Relaxed structures from a DFT study of one V atom on free-standing monolayer 1H-WSe2 with two neighbouring empty Se columns

They can include metastable forms and reference structures, such as a clean host or a free molecule. Learned potentials proposed many of the starting structures, and made any amorphous part.

A slab (Se50VW27, net moment 5 μB), relaxed in r2SCAN+rVV10:
78
Lattice="14.8463 8.5715 0 -14.8463 8.5715 0 0 0 17" pbc="T T F"
Se -2.422 4.313 6.789
Se -0.804 7.143 6.847
Se -4.12 7.166 6.841
Se -2.439 10.033 6.839
Se 0.863 9.993 6.843
Se -0.698 12.938 6.832
Se 2.459 12.914 6.838
Se -2.21 15.827 6.787
Se 0.755 4.165 6.855
Se 4.082 4.195 6.881
Se -5.753 4.277 6.857
Se -10.844 7.14 6.866
Se 2.489 7.088 6.86
Se 5.816 7.12 6.875
Se -7.457 7.15 6.86
Se 9.204 7.182 6.889
Se -12.666 9.794 6.898
Se -9.155 9.984 6.881
Se -5.776 10.024 6.858
Se 4.155 9.987 6.86
Se 7.493 9.992 6.871
Se 10.883 10.019 6.858
Se -7.399 12.862 6.87
Se -4.037 12.907 6.853
Se 5.778 12.85 6.864
W -0.399 16.43 8.384
W -2.333 2.439 8.51
W -7.417 5.238 8.519
W -4.1 5.25 8.494
W -0.825 5.223 8.507
W 2.436 5.165 8.517
W 5.77 5.201 8.527
W -12.597 7.872 8.53
W -9.133 8.08 8.529
W -5.78 8.106 8.511
W -2.457 8.118 8.503
W 0.848 8.084 8.51
W 4.144 8.07 8.522
W 7.497 8.09 8.531
W 10.929 8.141 8.528
W -10.862 10.852 8.533
W 5.812 10.939 8.525
W 9.163 10.947 8.525
W -7.445 10.95 8.521
W -4.085 10.985 8.507
W -0.769 10.982 8.499
W 2.491 10.963 8.51
W -5.701 13.829 8.519
W 4.1 13.812 8.522
W -2.325 13.891 8.478
W 0.888 13.997 8.491
W 0.541 2.257 8.565
V -1.06 1.004 10.029
Se -0.703 12.943 10.149
Se 0.761 4.173 10.185
Se 4.079 4.208 10.171
Se -5.742 4.293 10.168
Se -2.451 4.287 10.182
Se -10.835 7.126 10.2
Se -0.813 7.147 10.167
Se 2.48 7.094 10.174
Se 5.81 7.12 10.179
Se -7.443 7.15 10.179
Se -4.113 7.16 10.163
Se 9.211 7.169 10.168
Se -12.653 9.799 10.212
Se -9.144 9.987 10.174
Se -5.762 10.022 10.166
Se -2.433 10.034 10.165
Se 0.854 9.999 10.169
Se 4.142 9.992 10.177
Se 7.492 9.997 10.187
Se 10.91 10.012 10.213
Se -7.39 12.861 10.175
Se -4.01 12.912 10.151
Se 2.436 12.914 10.173
Se 5.779 12.853 10.18
Se -2.117 15.813 10.176

A slab (Se50VW27, net moment 3 μB), relaxed in r2SCAN+rVV10:
78
Lattice="14.8463 8.5715 0 -14.8463 8.5715 0 0 0 17" pbc="T T F"
Se -2.438 4.228 6.838
Se -5.767 4.306 6.843
Se 12.597 7.299 6.787
Se 4.14 9.976 6.841
Se 7.464 9.998 6.838
Se 10.85 10.053 6.831
Se 2.518 12.874 6.789
Se 5.779 12.859 6.847
Se 2.143 1.262 6.897
Se 0.756 4.167 6.865
Se 4.063 4.207 6.881
Se -10.868 7.127 6.855
Se -0.834 7.135 6.864
Se 2.458 7.094 6.86
Se 5.788 7.114 6.858
Se -7.469 7.167 6.86
Se -4.126 7.16 6.86
Se 9.154 7.177 6.853
Se -9.178 9.993 6.88
Se -5.778 10.033 6.875
Se -2.452 10.049 6.871
Se 0.822 10.006 6.857
Se -7.412 12.86 6.869
Se -4.03 12.936 6.888
Se -0.734 12.97 6.858
W 14.027 8.566 8.383
W -2.285 2.326 8.49
W 0.514 2.283 8.53
W 3.962 2.295 8.532
W -7.426 5.248 8.51
W -4.112 5.232 8.509
W -0.84 5.201 8.521
W 2.425 5.178 8.529
W 5.755 5.205 8.521
W 9.121 5.276 8.518
W -9.161 8.083 8.517
W -5.791 8.109 8.522
W -2.472 8.119 8.525
W 0.823 8.085 8.519
W 4.125 8.069 8.511
W 7.465 8.097 8.506
W 10.863 8.168 8.477
W 5.797 10.94 8.502
W -7.463 10.953 8.526
W -4.098 11.003 8.531
W -0.79 11.017 8.525
W 2.491 10.952 8.494
W 9.121 10.97 8.499
W 4.105 13.801 8.506
W -2.337 13.95 8.528
W 0.939 13.887 8.51
W -12.627 7.897 8.564
V 0.333 15.708 10.029
Se 10.853 10.046 10.149
Se 2.154 1.271 10.212
Se -2.45 4.209 10.172
Se 0.749 4.182 10.2
Se 4.072 4.215 10.173
Se -5.766 4.295 10.168
Se 7.437 4.297 10.175
Se -10.857 7.129 10.184
Se -4.127 7.146 10.177
Se -0.831 7.133 10.18
Se 2.466 7.107 10.179
Se 5.793 7.126 10.166
Se -7.469 7.156 10.174
Se 9.172 7.198 10.151
Se 12.631 7.387 10.175
Se -9.168 9.984 10.17
Se -5.781 10.027 10.179
Se -2.449 10.045 10.187
Se 0.842 10.008 10.168
Se 4.139 9.985 10.163
Se 7.468 10.003 10.164
Se 5.778 12.85 10.167
Se -4.038 12.947 10.168
Se 2.481 12.861 10.181
Se -0.727 12.998 10.213

A slab (Se50VW27, net moment 3 μB), relaxed in r2SCAN+rVV10:
78
Lattice="14.8463 8.5715 0 -14.8463 8.5715 0 0 0 17" pbc="T T F"
Se 12.533 7.347 6.71
Se 2.665 12.741 6.698
Se 0.76 4.169 6.836
Se -5.748 4.316 6.83
Se -2.454 4.295 6.792
Se -10.869 7.096 6.842
Se 2.458 7.085 6.842
Se 5.781 7.08 6.836
Se -7.468 7.159 6.839
Se -4.123 7.187 6.835
Se 9.105 7.16 6.81
Se 4.178 9.915 6.831
Se -9.177 9.967 6.849
Se -5.778 10.025 6.846
Se 0.852 10.012 6.839
Se 7.456 9.981 6.825
Se -2.416 10.092 6.845
Se 10.772 10.065 6.815
Se -7.439 12.838 6.84
Se 5.841 12.829 6.833
Se -4.115 12.901 6.763
Se 4.044 4.184 6.855
Se -0.829 7.145 6.852
Se -12.695 9.752 6.901
Se -0.674 13.115 6.875
W 13.738 8.92 8.325
V -0.371 15.254 8.423
W 0.567 2.319 8.52
W -2.431 2.446 8.483
W -7.396 5.246 8.498
W -0.842 5.2 8.504
W 2.418 5.174 8.51
W 5.735 5.177 8.497
W -4.1 5.269 8.496
W 9.106 5.256 8.481
W -12.622 7.708 8.506
W 4.139 8.026 8.5
W -9.162 8.066 8.502
W -5.792 8.111 8.497
W 0.832 8.095 8.501
W 7.45 8.069 8.49
W 10.762 8.137 8.457
W -2.473 8.152 8.496
W -10.874 10.838 8.504
W -7.472 10.932 8.495
W 2.551 10.889 8.5
W 5.811 10.912 8.497
W -4.099 11.036 8.489
W 9.089 10.978 8.489
W -0.746 11.058 8.49
W 1.287 13.632 8.493
W 4.169 13.753 8.5
W -2.592 13.918 8.464
Se -0.835 7.15 10.15
Se 9.135 7.163 10.145
Se 12.644 7.425 10.102
Se -12.66 9.764 10.113
Se -9.168 9.971 10.15
Se -5.773 10.032 10.141
Se 10.783 10.043 10.14
Se -2.418 10.099 10.139
Se -7.425 12.844 10.142
Se -0.69 13.121 10.075
Se 0.755 4.189 10.193
Se 4.057 4.186 10.151
Se -5.745 4.309 10.159
Se -2.461 4.284 10.198
Se -10.862 7.091 10.168
Se 2.46 7.095 10.166
Se 5.793 7.082 10.156
Se -7.463 7.159 10.159
Se -4.121 7.186 10.158
Se 4.181 9.918 10.168
Se 0.844 10.019 10.156
Se 7.464 9.977 10.159
Se 5.843 12.827 10.165
Se -4.1 12.924 10.194
Se 2.658 12.748 10.302

A slab (Se50VW27, net moment 3 μB), relaxed in r2SCAN+rVV10:
78
Lattice="14.8463 8.5715 0 -14.8463 8.5715 0 0 0 17" pbc="T T F"
Se 0.74 4.178 6.815
Se 4.058 4.213 6.829
Se -5.763 4.298 6.832
Se -2.472 4.292 6.819
Se 7.436 4.295 6.825
Se -10.856 7.132 6.801
Se 2.459 7.099 6.825
Se 5.79 7.125 6.821
Se -7.463 7.155 6.821
Se -4.134 7.165 6.836
Se -0.833 7.152 6.833
Se 9.19 7.175 6.832
Se -12.672 9.804 6.788
Se -9.164 9.992 6.826
Se -5.782 10.027 6.834
Se -2.454 10.039 6.835
Se 0.833 10.004 6.831
Se 4.121 9.998 6.823
Se 7.471 10.002 6.813
Se 10.89 10.017 6.787
Se -4.031 12.917 6.848
Se 2.416 12.919 6.827
Se 5.758 12.859 6.82
Se -2.139 15.818 6.824
Se -0.724 12.949 6.851
V -1.083 1.009 6.971
W 0.522 2.261 8.435
W -2.355 2.444 8.491
W -7.437 5.243 8.481
W -0.846 5.229 8.493
W 2.415 5.17 8.482
W 5.75 5.206 8.473
W -4.12 5.255 8.506
W -12.618 7.88 8.471
W -9.154 8.085 8.471
W -5.8 8.111 8.489
W -2.478 8.123 8.497
W 0.828 8.09 8.489
W 4.123 8.075 8.477
W 7.476 8.095 8.469
W 10.909 8.146 8.472
W -10.881 10.858 8.467
W 5.791 10.944 8.475
W -7.465 10.955 8.479
W -4.105 10.99 8.493
W -0.79 10.987 8.5
W 2.471 10.968 8.49
W 9.142 10.952 8.475
W -5.721 13.834 8.481
W 4.08 13.818 8.479
W -2.346 13.896 8.522
W 0.867 14.003 8.509
W -0.421 16.434 8.615
Se 0.734 4.169 10.144
Se 4.061 4.2 10.119
Se -5.774 4.282 10.143
Se 7.427 4.296 10.13
Se -10.864 7.145 10.135
Se 2.468 7.093 10.139
Se 5.795 7.125 10.124
Se -7.478 7.155 10.14
Se 9.184 7.187 10.111
Se -12.685 9.801 10.102
Se -9.175 9.989 10.119
Se -5.796 10.029 10.142
Se 4.134 9.992 10.139
Se 7.473 9.998 10.129
Se 10.862 10.024 10.142
Se -4.058 12.912 10.147
Se 5.757 12.855 10.136
Se -2.442 4.318 10.211
Se -0.824 7.148 10.152
Se -4.141 7.171 10.158
Se -2.46 10.038 10.161
Se 0.842 9.998 10.156
Se -0.719 12.943 10.168
Se 2.438 12.92 10.161
Se -2.23 15.831 10.213

A slab (Se50VW27, net moment 3 μB), relaxed in r2SCAN+rVV10:
78
Lattice="14.8463 8.5715 0 -14.8463 8.5715 0 0 0 17" pbc="T T F"
Se -2.445 4.319 6.79
Se -0.827 7.149 6.848
Se -4.144 7.172 6.842
Se -2.463 10.039 6.839
Se 0.839 9.999 6.844
Se -0.722 12.943 6.832
Se 2.436 12.92 6.838
Se -2.231 15.832 6.786
Se 0.732 4.173 6.856
Se 4.058 4.2 6.881
Se -5.777 4.283 6.857
Se 7.424 4.297 6.87
Se -10.866 7.145 6.866
Se 2.466 7.095 6.861
Se 5.793 7.125 6.876
Se -7.48 7.156 6.86
Se 9.182 7.188 6.889
Se -12.692 9.799 6.898
Se -9.18 9.989 6.882
Se -5.799 10.03 6.859
Se 4.131 9.993 6.861
Se 7.47 9.998 6.872
Se 10.86 10.025 6.858
Se -4.06 12.913 6.854
Se 5.755 12.856 6.865
W -0.421 16.436 8.383
W 3.959 2.286 8.534
W -2.357 2.445 8.511
W -7.44 5.244 8.519
W -0.848 5.23 8.508
W 2.413 5.172 8.518
W 5.747 5.206 8.527
W -4.123 5.256 8.495
W -12.62 7.877 8.53
W -9.156 8.085 8.53
W -5.803 8.112 8.512
W -2.481 8.124 8.503
W 0.825 8.091 8.511
W 4.121 8.076 8.523
W 7.474 8.096 8.532
W 10.908 8.147 8.528
W 5.789 10.945 8.525
W -7.469 10.956 8.522
W -4.108 10.991 8.507
W -0.793 10.988 8.5
W 2.468 10.969 8.51
W 9.14 10.952 8.525
W -5.724 13.835 8.519
W 4.077 13.818 8.522
W -2.348 13.898 8.478
W 0.864 14.002 8.491
W 0.518 2.266 8.566
V -1.081 1.011 10.028
Se -0.727 12.949 10.15
Se 0.738 4.181 10.186
Se 4.055 4.213 10.171
Se -5.765 4.299 10.169
Se -2.475 4.294 10.183
Se 7.433 4.295 10.176
Se -10.858 7.131 10.2
Se 2.456 7.1 10.175
Se 5.787 7.126 10.179
Se -7.466 7.156 10.179
Se -4.136 7.166 10.164
Se -0.836 7.154 10.168
Se 9.189 7.175 10.168
Se -12.678 9.804 10.213
Se -9.168 9.993 10.174
Se -5.786 10.028 10.167
Se -2.457 10.04 10.165
Se 0.83 10.005 10.169
Se 4.119 9.998 10.178
Se 7.469 10.003 10.187
Se 10.887 10.017 10.214
Se -4.033 12.919 10.152
Se 2.413 12.92 10.173
Se 5.755 12.859 10.18
Se -2.138 15.82 10.175

A slab (Se50VW27, net moment 1 μB), relaxed in r2SCAN+rVV10:
78
Lattice="14.8463 8.5715 0 -14.8463 8.5715 0 0 0 17" pbc="T T F"
Se -2.306 15.781 6.721
Se 0.738 4.25 6.831
Se -4.081 12.887 6.847
Se -0.745 12.908 6.829
Se 4.061 4.215 6.884
Se -5.767 4.285 6.888
Se -2.43 4.252 6.882
Se 7.414 4.285 6.87
Se -4.152 7.148 6.877
Se 2.468 7.124 6.863
Se 5.795 7.136 6.869
Se -10.918 7.163 6.907
Se -7.503 7.156 6.897
Se -0.845 7.162 6.867
Se 9.164 7.182 6.864
Se -9.208 9.988 6.907
Se -5.817 10.011 6.878
Se -2.481 10.023 6.855
Se 0.835 10.001 6.855
Se 4.139 10.007 6.864
Se 7.49 10.013 6.877
Se 10.943 10.05 6.897
Se 2.43 12.914 6.855
Se 5.744 12.874 6.892
Se 2.112 1.282 6.952
W -0.441 16.292 8.326
W -7.443 5.242 8.548
W -4.117 5.239 8.543
W 2.429 5.208 8.525
W 5.75 5.221 8.526
W -0.834 5.261 8.545
W -5.814 8.103 8.541
W -2.493 8.122 8.53
W 0.819 8.099 8.523
W 4.129 8.092 8.523
W 7.479 8.098 8.523
W 10.898 8.126 8.491
W 5.795 10.949 8.534
W 9.165 10.95 8.54
W -7.483 10.953 8.536
W -4.126 10.982 8.518
W -0.808 10.974 8.511
W 2.472 10.965 8.521
W -5.733 13.831 8.508
W 4.051 13.826 8.55
W -2.374 13.872 8.47
W 0.82 13.949 8.507
W 3.948 2.328 8.554
W -2.189 2.41 8.565
W 0.485 2.443 8.566
W -12.658 7.924 8.6
W -9.194 8.087 8.561
Se -2.151 15.841 10.139
V -0.275 0.639 10.2
Se -5.764 4.279 10.2
Se -2.442 4.267 10.214
Se 0.771 4.277 10.224
Se 4.071 4.252 10.183
Se 7.431 4.303 10.176
Se -10.886 7.129 10.244
Se 2.47 7.131 10.182
Se 5.798 7.139 10.176
Se -7.485 7.155 10.205
Se -4.143 7.157 10.198
Se -0.84 7.18 10.199
Se 9.193 7.176 10.153
Se -9.184 10.003 10.194
Se -5.8 10.027 10.185
Se -2.474 10.04 10.183
Se 0.829 10.008 10.18
Se 4.129 10.002 10.187
Se 7.485 9.998 10.188
Se 10.931 10.003 10.181
Se -4.054 12.918 10.153
Se -0.764 12.926 10.166
Se 2.398 12.903 10.194
Se 5.745 12.856 10.197
Se 2.163 1.296 10.279

A slab (Se50VW27, net moment 3 μB), relaxed in r2SCAN+rVV10:
78
Lattice="14.8463 8.5715 0 -14.8463 8.5715 0 0 0 17" pbc="T T F"
Se 2.665 12.753 6.698
Se 0.763 4.194 6.806
Se 4.064 4.191 6.849
Se -5.737 4.314 6.84
Se -2.453 4.288 6.801
Se -10.856 7.096 6.832
Se 2.468 7.1 6.833
Se 5.801 7.087 6.843
Se -7.456 7.163 6.84
Se -4.114 7.191 6.841
Se -0.827 7.155 6.849
Se 4.189 9.923 6.831
Se -9.161 9.975 6.849
Se 0.852 10.024 6.843
Se 7.472 9.982 6.84
Se 5.85 12.832 6.835
Se -4.093 12.929 6.804
Se 9.142 7.168 6.853
Se 12.649 7.428 6.893
Se -12.654 9.77 6.887
Se -5.765 10.036 6.858
Se 10.79 10.048 6.859
Se -2.41 10.104 6.86
Se -7.417 12.849 6.857
Se -0.682 13.128 6.923
W 0.574 2.325 8.48
W -2.423 2.45 8.516
W -0.834 5.205 8.495
W 2.426 5.179 8.489
W 5.743 5.182 8.502
W -7.388 5.251 8.502
W -4.092 5.274 8.503
W 9.113 5.261 8.518
W -12.615 7.713 8.494
W 4.146 8.031 8.499
W -9.155 8.071 8.498
W -5.784 8.116 8.502
W 0.839 8.1 8.498
W 7.457 8.074 8.509
W 10.769 8.141 8.54
W -2.465 8.157 8.503
W -10.866 10.843 8.495
W -7.464 10.937 8.504
W 2.559 10.894 8.5
W 5.819 10.917 8.502
W -4.091 11.04 8.51
W 9.097 10.983 8.51
W -0.738 11.063 8.508
W 1.295 13.636 8.507
W 4.177 13.759 8.5
W -2.585 13.924 8.534
V -0.364 15.258 8.573
W 13.746 8.923 8.668
Se 4.052 4.189 10.145
Se -0.822 7.15 10.146
Se -12.686 9.758 10.098
Se -0.667 13.119 10.124
Se 0.768 4.175 10.164
Se -5.74 4.321 10.169
Se -2.446 4.3 10.206
Se -10.861 7.101 10.158
Se 2.466 7.091 10.157
Se 5.789 7.085 10.164
Se -7.46 7.165 10.16
Se -4.115 7.192 10.164
Se 9.113 7.165 10.188
Se 4.186 9.92 10.168
Se -9.169 9.972 10.15
Se -5.77 10.03 10.152
Se 0.859 10.017 10.16
Se 7.464 9.986 10.174
Se -2.409 10.097 10.154
Se 10.78 10.069 10.183
Se -7.431 12.843 10.159
Se 5.848 12.834 10.167
Se -4.108 12.906 10.236
Se 12.543 7.352 10.286
Se 2.673 12.746 10.302
